Simulation summary

δ-hafnium(III) nitride, C substitutional on N, 1 out of 16 | optB88-vdW (remark: doubtful: it includes the strain energy of another functional's geometry) | ΔE_sub: 1.27 eV
Al4As3P (P-43m), Pb substitutional on Al, 1 out of 16 | PET-OMat-S (machine-learned potential) | ΔE_sub: 1.88 eV
aluminium (Al), substitutional Ga, 1 out of 27 | PBE | ΔE_sub: 0.12 eV
delta-MoN (P63mc), Sn substituting for Mo (site 2 of 2), 1 in 16 | r2SCAN | ΔE_sub: 5.02 eV
lithium manganese(II) phosphate (LiMnPO4) (I-4), Co substitutional on Mn, 1 out of 5 | PBEsol | ΔE_sub: 1.72 eV
BeZn3S4 (P3m1), P substituting for S (site 2 of 4), 1 in 16 | PBEsol | ΔE_sub: 2.71 eV
TiNbAl6 (C2/m), Ga substituting for Al (next to 8 Al, 1 Nb and 3 Ti), 1 in 18 | r²SCAN+D3(BJ) | ΔE_sub: 0.04 eV
Ge7Si5 (P3m1), B substitutional on Si (site 4 of 5), 1 out of 15 | r2SCAN | ΔE_sub: 0.93 eV
CdHgTe2 (R3m), Ga substitutional on Hg, 1 out of 7 | SevenNet-l3i5+D3(BJ) (machine-learned potential) | ΔE_sub: -0.33 eV
Pt2Si3C3Sn2 (P3m1), B substitutional on C (next to 1 Si), 1 out of 12 | PBE (remark: doubtful: it includes the strain energy of another functional's geometry) | ΔE_sub: 0.24 eV
HfZrCN (R3m), P substitutional on N (next to 6 Hf), 1 out of 8 | PBEsol | ΔE_sub: 3.15 eV
HfTaNbC3 (P3m1), Zr substitutional on Nb, 1 out of 4 | PBEsol | ΔE_sub: -0.84 eV
BeZnSe2 (I-42d), Al substitutional on Zn, 1 out of 8 | PBE | ΔE_sub: 1.47 eV
SnGeSi8 (R3m), Ga substitutional on Sn, 1 out of 4 | PBEsol (remark: doubtful: it includes the strain energy of another functional's geometry) | ΔE_sub: -0.42 eV
SnSiGe2 (Pm), Ga substitutional on Si (site 1 of 3), 1 out of 6 | revTPSS (remark: doubtful: it includes the strain energy of another functional's geometry) | ΔE_sub: -0.09 eV
NiCuAl3 (P3m1), Pd substitutional on Ni (site 3 of 3), 1 out of 9 | PBE | ΔE_sub: -0.22 eV